Simulation summary

compound & symmetry & method & remark & energy of mixing from Ta3Pd2 and V3Pd2 in the I4/mmm structure [meV/atom] \\
\hline
TaV$_2$Pd$_2$ & Fmmm & rev-vdW-DF2 & doubtful: it includes the strain energy of another functional's geometry & 63.19 \\
Ta$_5$VPd$_4$ & Cmmm & rev-vdW-DF2 & doubtful: it includes the strain energy of another functional's geometry & 2.777 \\